Simulation summary

rev-vdW-DF2 gives sulfur (S) (P42/mnm) (under 4 GPa) (remark: doubtful) a density of states within about 0.2 eV of the Fermi energy of 0.515 states/eV per atom and a ⟨vF⟩ of 5.782 10⁵ m/s. r2SCAN meta-GGA gives Al7P2AsSb4 (R3m) a mean atomic volume of 26 Å³ per atom. r2SCAN meta-GGA gives Co2FeMnSi2 (Pmc21) (remark: doubtful: it includes the strain energy of another functional's geometry) a formation energy per atom of -0.4 eV atom⁻¹. GGA-PBEsol predicts that Mo3Cr (Fm-3m) (under 5 GPa) (remark: doubtful) has a ⟨vF⟩ of 3.694 10⁵ m/s. HSE06 hybrid DFT predicts that Sr2Ca2SbBiO (I4mm) has a unit-cell edge length a of 4.813 Å, a c of 17.11 Å, a density of 5.044 g cm⁻³ and an average nearest-neighbor distance ⟨dNN⟩ of 2.789 Å. r2SCAN meta-GGA predicts that Sn3PtS7Te (R3m) (+3% uniaxial strain along [0001]) has a calculated band gap Eg of 0.7 eV. LDA (VWN) gives AuMgP (P63/mmc) a density of states within about 0.2 eV of the Fermi energy of 0.214 states/eV per atom. PET-OMat-S (machine-learned potential) gives CuPdPtNi (F-43m) (remark: without LO-TO splitting) a highest optical phonon frequency at Γ of 208 cm-1. MN15-L gives RhCrMo2N (P4/mmm) (remark: doubtful) a total magnetic moment per atom of 0.2 Bohr magnetons per atom. DFT-LDA predicts that Bi2MnO6 (P-31m) (remark: not the ground state; doubtful: it includes the strain energy of another functional's geometry) has a formation energy per atom of -1.2 eV atom⁻¹. r2SCAN meta-GGA predicts that Pt5FeCr6 (Immm) (remark: doubtful) has a calculated band gap Eg of 0.0 eV. GGA-PBEsol gives SnNi4U (F-43m) a lowest optical phonon frequency at Γ (imaginary shown as negative) of -28.70 cm-1. vdW-DF-cx gives ZnPt (Pmmn) a density of states within about 0.2 eV of the Fermi energy of 0.322 states/eV per atom and a ⟨vF⟩ of 8.007 10⁵ m/s. mBJ predicts that CoGa2SSe3 (P1) (remark: not the ground state) has a harmonic mean of the directional hole effective masses of 0.571 m_0 and a largest atomic spin magnetic moment of 2.573 Bohr magnetons. HSE06 hybrid DFT predicts that SiSb4Se7 (P-3m1) has a calculated Eg^dir of 0.306 eV. HSE06 hybrid DFT gives Ru5Nb2 (R-3m) (constrained to the Mo2Ru5 lattice) a density of states within about 0.2 eV of the Fermi energy of 0.967 states/eV per atom.